We ran r2SCAN-D4//ωB97X-D3(BJ) on the gas-phase dissociative electron attachment e⁻ + WO(NMe2)2 → WO(NMe2)⁻ + NMe2 (remark: not checked against measurements; a ground state's spin is unsure) and found that its thermochemical onset at 0 K is 3.12 eV. When polar Pca2₁ HfO2 with cation-site Gd and anion-site F fractions of 3.12% and 1.56% respectively (σ = 0, one Hf31GdO63F SQS supercell, coherent polarization reversal with polar/spacer layer exchange) is calculated with r2SCAN+rVV10 (remark: this method missed its lab check; another path to the same state is lower; real films switch at far lower fields), the forward-switching intrinsic Ec, from the steepest gradient of the energy–polarization path is 17.2 MV/cm and the theoretical intrinsic coercivity from the steepest slope of the polarization-reversal path, backward is 15.4 MV/cm. We ran PBEsol on HSE06 geometries on the gallium self-interstitial in zinc-blende gallium(III) phosphide (F-43m, cubic) (charge 0, spin 1/2, about Cs symmetry, nucleus: P with 4 Ga at 2.35 to 2.36 Å, 5.31 Å from the atom with the most spin, mean of 2 alike) (remark: this charge is never the stable one; the state is in doubt; the isotropic part lacks core polarization; in a test radical the isotropic part was over 25% off the all-electron value) and found that its A_iso(³¹P) is 52.2 MHz and its ³¹P anisotropic hyperfine coupling constant b (A∥ = a + 2b) is 3.47 MHz. When the bond scission of adsorbed CH3CHC(C)O that gives CH2CHC(C)O* and H* on molybdenum (321) is calculated with optB88-vdW//rev-vdW-DF2 (remark: the same calculation in rev-vdW-DF2 missed its lab check), the ETS − EIS, with the adsorbed reactant as initial state is 0.45 eV. When the reaction Si-H* + SiCl4 → Si-Cl* + SiHCl3 on (110)-oriented silicon terminated with one hydrogen per topmost surface atom (1.25 nm² periodic slab model) is calculated with r2SCAN+rVV10 (remark: not checked against measurements), the reaction energy from the separated reactants to the adsorbed products is -0.33 eV, the net reaction energy with reactants and products at infinite separation is -0.05 eV and the by-product desorption energy is 0.28 eV. When CH3C(CH)NCH adsorbed on Si-terminated CoSi2(111) is calculated with rev-vdW-DF2 (remark: this method missed its lab check), the formation energy (gas-phase references: CH4, NH3, H2) is 4.36 eV. When calcium monosilicide (CaSi) (Cmcm, orthorhombic) (0.2 at.% Si-rich) is calculated with r2SCAN + transition-state theory with r2SCAN vibrations (remark: this method missed its lab check on diffusion in compounds; a lower path may exist; uses lower magnetic states in which it wasn't relaxed), the local Arrhenius slope at 300 °C, as an activation energy, of the net-transport (not tracer) diffusivity of Si in the b direction is 0.98 eV, the log10 D_Si (cm²/s) at 100 °C, ∥ b, net transport, not tracer is -19.1, the log10 D_Si (cm²/s) at 300 °C, ∥ b, net transport, not tracer is -14.4, the log10 D_Si (cm²/s) at 400 °C, ∥ b, net transport, not tracer is -13.2, the D0,b(Si), net-transport diffusion coefficient, not tracer is 2e-06 cm²/s and the ΔV* for Si diffusion ∥ b (net transport, not tracer) is 1.06 atomic volumes. When the gas-phase reaction Si(CH3)3(N(CH3)2) + Si(O)(OSiH3)3 → Si(CH3)3(N(CH2)(CH3)) + Si(OH)(OSiH3)3 (second reactant: a molecular model of a non-bridging oxygen, which is an Si-O radical; surface modeled: silica) is calculated with CCSD(T)//ωB97X-D3(BJ) (remark: not checked against measurements), the ΔH_rxn at 298 K is -135.6 kJ/mol. When As on B's site in cubic BAs (F-43m) (in its lowest form at each charge) is calculated with HSE (remark: not checked against measurements), the shift of the defect formation energy on -1.5% hydrostatic volume change, q = +1, Fermi level pinned at the valence band maximum is 243 meV, the shift of the defect formation energy on +1.5% hydrostatic volume change, q = +1, Fermi level pinned at the valence band maximum is -238 meV, the formation enthalpy change of the defect in charge state +1 with -2% equibiaxial strain in the (001) plane, Fermi energy at the valence-band edge is 585 meV, the formation enthalpy change of the defect in charge state +1 with +2% equibiaxial strain in the (001) plane, Fermi energy at the valence-band edge is -306 meV, the ΔE^f (q = +1, EF = Ev, σ ∥ [110], ε = -1%) is 181 meV and the ΔE^f (q = +1, EF = Ev, σ ∥ [110], ε = +1%) is -86 meV. When missing O atom near the interface of amorphous SiO2 with amorphous InGaZnO4, atomistic model 2 (5.4 Å into the amorphous SiO2 from interface 1, total charge 0, reaction: Si-Si + H2S → Si-SH + H-Si) is calculated with r²SCAN (remark: one path at one site in one model; an end point may not be fully relaxed; not checked against measurements), the energy of the final state with respect to the neutral site plus free H2S is 0.49 eV. When the gas-phase reaction Ga(NEtMe)3 → Ga(NEtMe)2 + NEtMe is calculated with PBE0-D3(BJ) (remark: not checked against measurements), the enthalpy of bond dissociation at 298 K is 289.5 kJ/mol and the entropy of reaction at 298 K and 1 bar is 210 J/(mol K). We ran r²SCAN on polar orthorhombic (Pca21) Hf0.5Zr0.5O2 with Lu on 6.25% of the cation sites and compensating vacancies on 1.56% of the O sites ((001) film at 0% biaxial strain, one quasi-random Hf15Zr15Lu2O63 cell) (remark: not checked against measurements) and found that its average clamped static dielectric constant is 23.2, its out-of-plane static dielectric constant at fixed strain is 24.8, its ε∞ (mean) is 4.80, its low-frequency dielectric constant along [100], the long axis, at constant strain is 20.2, its static dielectric constant along b at fixed strain is 24.7 and its εcc(0) at fixed strain, c being the polar axis is 24.8. When SiH2F2(ads) on the mixed Mo–Si termination of tetragonal MoSi2(110) is calculated with rev-vdW-DF2 (remark: this method missed its lab check), the adsorption energy E_ads (negative = bound) is -1.26 eV and the formation energy (gas-phase references: HF, SiH4, H2) is -3.73 eV. We ran B2GP-PLYP-D3(BJ)//ωB97X-D3(BJ) on the gas-phase dissociation InMe2(dmae) → InMe2 + dmae (dmae: 2-dimethylaminoethoxo) (remark: not checked against measurements) and found that its D_0 is 4.22 eV. When C2H2 adsorbed on Ru(0001) is calculated with rev-vdW-DF2, the ΔZPE of adsorption is 0.05 eV, the net Bader charge of the adsorbate is -0.65 e, the work-function difference between the surface with and without the adsorbate, one adsorbate per 1.02 nm² is -0.41 eV and the highest harmonic wavenumber of the adsorbate is 3000 cm^-1. When an N atom (bonded to 2 C and Si, and to Co of the surface) of intact adsorbed SiMe3(NMe2) on bare Co(0001) surface (adsorbate coverage of 1.19 per nm²) is calculated with r2SCAN on r2SCAN+rVV10 geometries, the atoms-in-molecules (AIM) charge on N in the ground state is -1.44 e, the N Bader charge (core-hole state, incl. hole charge) is -1.30 e and the Bader electrons gained by the adsorbate upon core-hole creation (overestimates the charge transfer) is 0.39. When substitutional Sc on the Al site with a paired N vacancy at the 180° domain boundary on the (21-30) plane in wurtzite AlN (IDB* inversion domain boundary, kinks every 2½ unit cells, wall step by motion of these kinks, defect charge +1, positions (0.333, 0.667, 0) and (-0.333, 0.333, 0) in units of the nonpolar parent's lattice vectors, 1 defect per 82 Å² of wall) is calculated with LDA on r2SCAN+rVV10 geometries (remark: not checked against measurements; uncorrected for its images' field, which can attract the wall), the Eb to the domain wall (positive if attractive) is 0.331 eV and the absolute energy difference between the two domains is 0.000 eV. When an O atom (neighbours Ga at 1.85 Å (which has 4 O), Zn at 1.94 Å (4 O), Zn at 2.08 Å (4 O), Zn at 2.24 Å (4 O); 2.65 Å from the defect) at interstitial H (charge -1; as H on metal; nearest metals Zn at 1.6 Å, Zn at 1.7 Å, Zn at 2.9 Å, Ga at 3.0 Å and Zn at 3.2 Å) in Ga-Zn-O in the amorphous phase (Ga:Zn at. ratio 1:2) is calculated with LAK ΔSCF on r2SCAN geometries (remark: not checked against measurements; a learned potential made the glass; usually not the lowest form at this charge; without the cell's charged background, about 0.2 eV higher per unit of positive charge), the O 1s binding energy relative to the average for oxygen in the defect-free film is -0.04 eV. We ran LAK on AlTiAu2 (Fm-3m, cubic) (at the r2SCAN equilibrium geometry) (remark: the lattice has imaginary phonons at 295 K in one or more functionals) and found that its resistivity–mean free path product, constant-λ approximation is 13.4 ×10⁻¹⁶ Ω m². We ran rev-vdW-DF2//r2SCAN+rVV10 on the reaction O-H* + Ru(tmm)(CO)3 → O-Ru(CO)3(tmm·H)* (Ru(tmm)(CO)3 = tricarbonyl(trimethylenemethane)ruthenium) at a full inhibitor layer of 3-hexyne (bound by hexyne + H* → C6H11*; 2.5 per nm²), less one molecule per cell, on amorphous HfO2 surface with an OH density of 6.7 nm⁻² (1.19 nm² periodic slab model) (remark: not checked against measurements; one patch of a glass that a learned potential made) and found that its reaction energy from the separated reactants to the adsorbed products is -0.05 eV. We ran GGA-PBEsol on polar orthorhombic (Pca21) ZrO2 with Ca on 3.12% of the cation sites and Mo on 3.12% of the cation sites (stress-free, one quasi-random Zr30CaMoO64 cell, uniform polarization reversal through the tetragonal structure) (remark: not checked against measurements) and found that its energy barrier to polarisation reversal, ΔEb is 29.2 meV per formula unit, its energy offset of the reversed-polarization state from the starting state, without dopant migration is -3.7 meV per formula unit and its half of the polarisation reversal 2P_s along the c-axis is 53.4 μC cm⁻². We ran r2SCAN+rVV10 on an IrAl(001)/PbTiO3(001)/IrAl(001) capacitor (P4mm film, Ir-terminated electrodes) under short-circuit boundary conditions (16 cation planes thick, ending in TiO2 below and PbO above, CsCl-type IrAl strained to fit the film, abrupt single-domain model, polarized away from the top interface) (remark: not checked against measurements; the electrode is strained by up to 8.3%; carriers spilled into the film in r2SCAN+rVV10, so barriers and fields reflect a pinned band edge, not the interface) and found that its out-of-plane electric field in the film (negative when opposite to the polarization) is -2.9 MV/cm. When the aqueous reaction HF + Ge(OH)3(SiH3) → GeF(OH)3 + SiH4 (undissociated molecules at 1 mol/L in pure water, no explicit solvent) is calculated with PBE0-D3(BJ)/SMD//B3LYP-D4 (remark: checked against only a few measurements; the continuum hydrates HF too weakly), the reaction free energy at 25 °C is -39.1 kJ/mol. When an O atom (bonded to 1 In, 1 Ga and 1 Zn; 3.79 Å from the defect) at an O vacancy holding one H (charge -1; as H on metal; the missing O was bonded to 2 In, 1 Ga and 1 Zn; nearest metals In at 1.5 Å, In at 1.8 Å, In at 2.6 Å, In at 2.8 Å and Ga at 3.4 Å) in amorphous 2:3:1 indium-gallium-zinc oxide is calculated with HSE06 on r2SCAN geometries (remark: such values missed their lab check; a learned potential made the glass; metals trap two of the electrons, and in HSE06 such forms are almost never as stable as charge +1), the ¹⁷O C_Q is -5.07 MHz. We ran a collision-limit estimate on ωB97M-V//PBE0-D3(BJ) on the gas-phase reaction SiI(OMe)3 → SiI(OMe)2 + OMe (remark: not checked against measurements) and found that its log10 of the upper-bound first-order rate constant (s⁻¹) in the high-pressure limit at 200 °C is -35.0, its log10 of the upper-bound first-order rate constant (s⁻¹) in the high-pressure limit at 300 °C is -25.5 and its log10 of the upper-bound first-order rate constant (s⁻¹) in the high-pressure limit at 400 °C is -18.8. When an unsupported nanowire of diameter 0.47 nm with its axis along [110], made of scandium trialuminide (Al3Sc) (Pm-3m, cubic) (modeled as a periodic Al4Sc2 cell of 6 atoms) is calculated with RPBE on rescaled r2SCAN geometries (remark: this method missed its lab check on elements' work functions), the work function Φ is 3.61 eV. When gaseous NiMe (name: methylnickel) is calculated with binary-encounter-Bethe (BEB) theory on Hartree-Fock orbitals with an ωB97M-V threshold (remark: not checked against measurements; Hartree-Fock's electronic state may differ from DFT's), the total electron ionization cross section at 70 eV is 6.27 Å², the total electron ionization cross section at 100 eV is 6.11 Å², the total electron ionization cross section at 200 eV is 5.05 Å², the total electron ionization cross section at 500 eV is 3.19 Å² and the total electron ionization cross section at 1000 eV is 2.03 Å². When cation-codoped polar orthorhombic HfO2 containing Gd (6.25% of cation sites) and Ta (6.25% of cation sites) (zero stress, single Hf28Gd2Ta2O64 SQS, single domain, axis 1 ∥ long axis, axis 3 ∥ P (fluorite reference)) is calculated with r2SCAN+rVV10 (remark: not checked against measurements), the piezoelectric stress coefficient e33 is -1.48 C/m², the piezoelectric stress coefficient e31 is -1.67 C/m², the piezoelectric stress coefficient e32 is -1.48 C/m², the piezoelectric stress coefficient e15 is -0.23 C/m² and the piezoelectric stress coefficient e24 is 0.68 C/m². When HfCl4 adsorbed on a full inhibitor layer of aniline (bound by aniline → C6H6N* + H*; 1.4 per nm²), less one molecule per cell, on dried amorphous SiO2 surface exposing strained Si sites (free OH density 1.4 nm⁻²) (1.45 nm² periodic slab model) is calculated with r2SCAN+rVV10 (remark: one patch of a glass that a learned potential made; the slab has a lower form), the nearest-neighbour distance from the molecule's Hf to surface O is 2.14 Å, the nearest-neighbour distance from the molecule's Cl to surface Si is 2.20 Å, the Hf height of the precursor above the pristine layer's top heavy atom is 0.5 Å and the Q_Bader(adsorbate) is -0.07 e. When Sc-substituted rutile TiO2 with interstitial hydrogen (8-f.u. supercell, 2 Sc_Ti, 2 H_i) (most stable of the configurations tested, unstressed, P1 space group) is calculated with DD-PBE0 on r2SCAN+rVV10 geometries (remark: not checked against measurements), the calculated energy band gap is 4.08 eV. We ran harmonic transition-state theory on rev-vdW-DF2 on the bond scission of adsorbed SiSiSi that gives Si2* and Si* on iridium (111) (remark: this method missed its lab check on barriers; an adsorbate's atoms are at most weakly bonded to each other; the barrier may be too low, as DFT didn't follow the whole path; a reactant or product has no intact minimum) and found that its log10 kf(200 °C) in s⁻¹ is 8.3, its log10 kf(300 °C) in s⁻¹ is 9.0 and its log10 kf(400 °C) in s⁻¹ is 9.6. We ran PBE0-D3(BJ)//ωB97X-D3(BJ) on gaseous OsO2 (name: osmium dioxide) (remark: not checked against measurements) and found that its adiabatic ionization potential is 9.95 eV, its vertical electron affinity is 2.60 eV and its adiabatic electron affinity is 2.80 eV.